When CoNb5 (space group No. 65) is calculated with MACE-MPA-0 (machine-learned potential), the volume is 16.9 Å³/atom. When the (11-20) surface of RbLuO2 (space group P63/mmc) (6.8 Å film) is calculated with r²SCAN, the surface energy is 0.96 J/m2. When Ca2SrO3 (space group No. 164) is calculated with rigid-ion Morse (force field) (remark: without LO-TO splitting), the highest zone-center phonon is 542 cm-1. When Al_Nb (6-fold site) in Nb3B2 (space group No. 127) (1 out of 18) is calculated with PET-OMat-S (machine-learned potential), the substitution energy is 1.98 eV. We ran PBEsol on a (10-10) film of Ag6LaBa2 (~7 Å thick ({11-20} of the parent hexagonal lattice), outermost Ag replaced by Hg) (remark: doubtful) and found that its density of states within about 0.2 eV of the Fermi level is 0.911 states/eV per atom. When Te_S in TlYSSe (space group No. 186) (1 out of 8) is calculated with HSE06, the calculated widest gap near the Fermi level is 1.923 eV and the calculated gap between filled and empty levels is 1.923 eV. We ran r²SCAN on a (001) film of CuAg2Co2 (around 11 Å in thickness, indices relative to the ordered structure's axes, outermost Ag exchanged for Ru) and found that its density of states within about 0.2 eV of the Fermi level is 0.764 states/eV per atom, its spin polarisation near the Fermi level is -48.12 % and its largest spin moment on one atom is 1.973 μB. When Cu2MoTi5 (space group No. 139) is calculated with PET-MAD-S 1.6 (machine-learned potential), the shear modulus (Hill average) is 42.92 GPa, the Young's modulus (Hill average) is 115.5 GPa, the elastic constant C11 is 202.3 GPa, the elastic constant C12 is 88.52 GPa, the elastic constant C13 is 100.3 GPa and the elastic constant C33 is 146.4 GPa. We ran HSE06 on Ru substituting for Fe in CaIrFeGe2 (space group I-4m2) (1 in 5) and found that its density of states within about 0.4 eV of the Fermi level is 0.290 states/eV per atom, its spin polarisation near the Fermi level is 13.86 %, its net spin moment of the cell is 12.51 μB and its largest spin moment on one atom is 3.195 μB. When CuAg3TiTe4 (space group I222) is calculated with PBEsol, the volume is 26.6 Å³/atom. We ran r²SCAN on the ZnCo2Y2(100) surface (space group No. 71) (film thickness 8.1 Å) and found that its surface energy is 1.44 J/m2. We ran r²SCAN+SOC on the (010) surface of LaPd8In2 (space group P-1) (12.3 Å film) and found that its work function is 4.55 eV. When CuAgLa2 (space group No. 26) is calculated with BEEF-vdW, the density of states within about 0.2 eV of the Fermi level is 0.846 states/eV per atom. When Ta substituting for Ge in Ni2Ge (space group P63/mmc) (1 in 12) is calculated with r²SCAN+SOC, the density of states within about 0.4 eV of the Fermi level is 0.538 states/eV per atom. When the (10-10) surface of ScIrGa (space group P-62m) (6.1 Å film) is calculated with PBEsol, the surface energy is 1.79 J/m2. When In substituting for Si (site 3 of 4) in 8H-SiC (space group P63mc) (12.5% In) is calculated with r²SCAN, the lattice constant a is 3.111 Å, the lattice constant c is 20.93 Å, the mean distance from the doped site to its 4 nearest neighbours is 2.175 Å and the change in volume per atom is 6.096 %.